Computed values

formula  system  method  remark  σ_peak (O K-edge absorption, 1st of 4 peaks) [Mb]  oxygen K-edge photoabsorption cross section at peak 2 of 4 [Mb]  O K-edge XAS peak height (absolute cross section, 3rd of 4 peaks) [Mb]  O K-edge absorption cross section at the 4th of 4 peaks [Mb]
InGaZnO₄ (amorphous)  O atom (neighbours Ga at 1.94 Å (which has 5 O), In at 2.08 Å (6 O), Zn at 2.12 Å (5 O), In at 2.39 Å (6 O); 2.18 Å from the defect) at an O vacancy (charge +2; the missing O was bonded to 1 In and 3 Zn; nearest metals Zn at 2.0 Å, Zn at 2.1 Å, In at 2.3 Å, Zn at 2.6 Å and In at 3.2 Å), 1 eV line broadening, absolute energy scale set by the measured peak of ZnO  r2SCAN with half a core hole  not checked against measurements; a learned potential made the glass  1.38  0.62  0.63  0.77